{"formula": "amorphous InGaZnO4 of low density (5.53 g/cm³)", "case": "O atom (bonded to 2 Ga and 1 Zn; 1.80 Å from the defect) at interstitial H (charge -1; as a hydroxyl; nearest metals Zn at 2.5 Å, Zn at 2.5 Å, In at 2.6 Å, Ga at 2.7 Å and Ga at 2.9 Å)", "xc": "LAK on r2SCAN geometries", "remark": "such values missed their lab check; a learned potential made the glass; metals trap two of the electrons, and in HSE06 such forms are almost never as stable as charge +1", "C_Q (e²qQ/h) of ¹⁷O [MHz]": 3.77}
{"formula": "a-In–Ga–Zn–O with cation ratio In:Ga:Zn = 2:1:1", "case": "O atom (bonded to 1 In and 3 Zn; 3.91 Å from the defect) at interstitial H (charge +1; as a hydroxyl; nearest metals Zn at 2.5 Å, Ga at 2.5 Å, In at 2.6 Å, Ga at 2.7 Å and In at 2.8 Å)", "xc": "HSE06 on r2SCAN geometries", "remark": "such values missed their lab check; a learned potential made the glass; the sign means little, as η is near 1", "C_Q (e²qQ/h) of ¹⁷O [MHz]": 2.75}
{"formula": "a-In–Ga–Zn–O with cation ratio In:Ga:Zn = 1:1:4", "case": "O atom (bonded to 1 In, 1 Ga and 1 Zn; 1.61 Å from the defect) at interstitial H (charge -1; as a hydroxyl; nearest metals Ga at 2.5 Å, In at 2.5 Å, In at 2.6 Å, In at 2.7 Å and Zn at 2.8 Å)", "xc": "LAK on r2SCAN geometries", "remark": "such values missed their lab check; a learned potential made the glass; it may ionize in a larger cell; metals trap two of the electrons, and in HSE06 such forms are almost never as stable as charge +1; includes a lasting rearrangement of the glass", "C_Q (e²qQ/h) of ¹⁷O [MHz]": 2.35}